DFT results

At the HSE06 hybrid DFT level, W (-0.75% axial strain in the [111] direction) shows an electronic DOS in a window of about ±0.2 eV centered on the Fermi energy of 0.282 states/eV per atom and a mean magnitude of the group velocity on the Fermi surface of 10.29 10⁵ m/s.